Simulation summary

r2SCAN meta-GGA run on Cs3KAu2P2 in Pm, neutral F interstitial, 32-atom cell, from the pure elements finished: E_f = -4.24 eV
MACE-MPA-0 (machine-learned potential) run on Ba2CaCu2ZnO6 in P4/mmm, neutral oxygen monovacancy (5-fold site), 48-atom host supercell, chemical potentials taken from the elemental phases finished: E_f = 3.69 eV
HSE06 hybrid DFT run on CdZn3STe3 in Pmm2, neutral Te vacancy (next to 2 Cd and 2 Zn), 32-atom cell, from the pure elements (remark: doubtful: it includes the strain energy of another functional's geometry) finished: E_f = 2.12 eV
r2SCAN meta-GGA run on Sr2IrCu3Ga4 in P-4m2, neutral strontium monovacancy, 30-atom host supercell, chemical potentials taken from the elemental phases finished: E_f = 3.44 eV
HSE06 hybrid DFT run on Mg3CdZn2S6 in Cm, neutral magnesium monovacancy (site 2 of 3), 36-atom host supercell, chemical potentials taken from the elemental phases (remark: doubtful: it includes the strain energy of another functional's geometry) finished: E_f = 6.82 eV
DFT (PBEsol) run on KMnCl3 (potassium manganese chloride) in P-1, neutral manganese monovacancy, 30-atom host supercell, chemical potentials taken from the elemental phases finished: E_f = 2.36 eV
r2SCAN+rVV10 run on Ti3CoS6 in R-3, neutral sulfur monovacancy, 30-atom host supercell, chemical potentials taken from the elemental phases (remark: doubtful: it includes the strain energy of another functional's geometry) finished: E_f = 3.32 eV
PET-OMat-S (machine-learned potential) run on Ti2S3 in P-31c, neutral S interstitial, 40-atom cell, Ti-rich finished: E_f = 4.40 eV